First-principles data

## InRh2Ta2 in I4/mmm
MACE-MPA-0 (machine-learned potential) results
average volume per atom: 17 Å³/atom

## 3R-Lu2CCl2, at 2 GPa
r2SCAN+D4 results
calculated band-gap energy: 1.2 eV